Computed values

When a substitutional Ba impurity at the Si site in β-CSi (defect charge +2, spin moment 4 μ_B, phonon-electron scattering not included) is calculated with r2SCAN + T-matrix and Boltzmann transport (remark: this method missed its lab check on dopants that give free carriers; the defect's scattering is probably a little low; leaves out scattering by the defect's spin or reorientation; may not be converged in the phonon mesh), the lattice heat conductivity for 1 × 10¹⁷ defects per cubic centimetre at 300 K is 501 W/(m·K), the lattice thermal conductivity at 300 K for a defect concentration of 1 × 10¹⁸ cm⁻³ is 479 W/(m·K), the κ_L at 300 K with 1 × 10¹⁹ defects/cm³ is 379 W/(m·K) and the phononic thermal conductivity at 300 K with 1 × 10²⁰ defects per cubic centimeter is 172 W/(m·K).